{"compound": "bare β-Si3N4(0001)", "system": "Si atom (in C5H16NSi2; bonded to N and 3 C) of reacted SiMe3(NHSiMe3) (split into C5H16NSi2 (on N and Si) and CH3 (on Si)), coverage 0.67 per nm²", "method": "r2SCAN+rVV10", "remark": "the surface is metastable, as it has a lower form; other products may be lower", "Si–N bond length [Å]": 1.87, "Si–C bond length [Å]": 1.87, "perpendicular height above the outermost heavy atom of the adsorbate-free substrate [Å]": 2.6}